First-principles data

DFT-r2SCAN gives monoclinic Ga2Ag5Mg2 [C2/c] a quadrupole coupling size (Ga) of 23.2 MHz and a highest NQR line (Ga) of 12.1 MHz.
DFT-r2SCAN predicts that hexagonal Pt12Sc2Ge7 [P-6] has a states at Fermi level with spin-orbit coupling of 0.27 per eV per atom.
DFT-r2SCAN predicts that tetragonal Zn4Pt5Mo [P4/mmm] has a states at the Fermi level per eV per atom of its element (Mo 4d) of 0.99, a states at the Fermi level per eV per atom of its element (Pt 5d) of 0.22 and a states at the Fermi level per eV per atom of its element (Zn 3d) of 0.008.
r2SCAN+rVV10 shifted to the HSE06 gap gives C14H17BrCl2N2S [P-1] a refractive index at long wavelengths of 1.76, an electronic permittivity of 3.09, a refractive index at 589 nm of 1.80, a birefringence at long wavelengths of 0.184, a birefringence at 589 nm of 0.202 and a Abbe number of 26.
DFT-r2SCAN gives CsMgPdF6 [Imma] a net magnetic moment of 0.00 μB/atom.
DFT-r2SCAN predicts that hexagonal ZnCuSc [P-62m] has a volume of 16.1 Å³/atom.
DFT-r2SCAN gives CrPd6Cu2 [C2/m] a states at the Fermi level of 0.89 per eV per atom.
DFT-r2SCAN predicts that FePd5Cu2 [Fmm2] has an electrons per atom (filled shells, Fe 3d) of 6.3, a band centre from the Fermi level (filled shells, Fe 3d) of -4.02 eV, an electrons per atom (filled shells, Pd 4d) of 9.4, a band centre from the Fermi level (filled shells, Pd 4d) of -2.84 eV, an electrons per atom (filled shells, Cu 3d) of 9.8 and a band centre from the Fermi level (filled shells, Cu 3d) of -2.17 eV.